* tin tetrafluoride [I4/mmm], (001) biaxial strain, ε = -0.8%: rev-vdW-DF2 (remark: doubtful) direction-averaged hole mass m_h (harmonic mean) 3.102 m₀